formula & system & theory & remark & ⁹¹Zr anisotropic hyperfine coupling constant b (A∥ = a + 2b) [MHz] \\
\hline
monoclinic ZrO$_2$ & Zr-site La ($\mathrm{La_{Zr}}$), charge 0, spin 1/2, about C1 symmetry, nucleus: Zr with 7 O at 2.03 to 2.47 Å, 2.05 Å from the atom with the most spin & HSE06 & a lower, rearranged state exists; the isotropic part lacks core polarization & 0.85 \\